crystal; space group; case; method; remark; result
MgO; Fm-3m; As on O's site, charge -1; r2SCAN; -; diagonal element of the isotropic on-site force-constant matrix of As 26.0 eV/Å²
GaInO4Zn; No. 160; As_Ga, ordered model, charge +2; r2SCAN; -; "on-site spring constant k_min of arsenic in the most compliant direction 30.3 eV/Å²; on-site force constant of As along the intermediate principal axis 41.9 eV/Å²; on-site spring constant k_max of arsenic in the direction of greatest stiffness 41.9 eV/Å²"
2H-AlN; -; As_i, charge -1; HSE06; rough, as a distortion around the defect is nearly unstable; "on-site spring constant k_min of arsenic in the most compliant direction 6.5 eV/Å²; on-site force constant of As along the intermediate principal axis 27.4 eV/Å²; on-site spring constant k_max of arsenic in the direction of greatest stiffness 34.4 eV/Å²"
4H-CSi; -; As_Si, 4H polytype, quasi-cubic (k) Si site, charge +1; HSE06; -; "on-site spring constant k_min of arsenic in the most compliant direction 30.0 eV/Å²; on-site force constant of As along the intermediate principal axis 30.5 eV/Å²; on-site spring constant k_max of arsenic in the direction of greatest stiffness 30.5 eV/Å²"